Crystal & Symmetry & Functional & Density of states within about 0.2 eV of the Fermi level [states/eV per atom] \\
\hline
hexagonal Hf₃AuCu₂Zn₃ intermetallic & P-62m, No. 189 & WC & 0.667 \\